Simulation summary

PET-OMat-S (machine-learned potential) run on Cd2Ag3 (space group Immm), -1.5% uniaxial deformation along [001] (remark: without LO-TO splitting) finished: highest zone-center phonon = 132 cm-1
r2SCAN+rVV10 run on Pb2GeO4 (space group P1) (remark: without LO-TO splitting) finished: highest zone-center phonon = 720 cm-1